| crystal | symmetry | system | method | remark | result |
|---|---|---|---|---|---|
| amorphous SiO2 with 4.1 OH per nm² | - | band of the umbrella of CH3 bonded to N (2 modes per cell) at the reacting site before the step O-H* + (O)2Hf(NEtMe)2* → (O)3Hf(NEtMe)* + HNEtMe (earlier: Hf(NEtMe)4 binds at O-H and loses NEtMe as HNEtMe, then the grafted group loses NEtMe as HNEtMe to another O-H), 1.5 nm² cell | r2SCAN+rVV10 | such values missed their lab check in r2SCAN+rVV10; one small patch, and a learned potential made the glass | intensity-weighted ⟨ν̃_harm⟩ 1438 cm⁻¹ |
| monoclinic HfO<sub>2</sub> | P2<sub>1</sub>/c | In-Sn pair (In<sub>Hf</sub>–Sn<sub>Hf</sub>), charge -1, atom: In with 7 O at 2.10 to 2.39 Å, part of the defect | r²SCAN | - | ground-state Bader charge of In 2.01 e |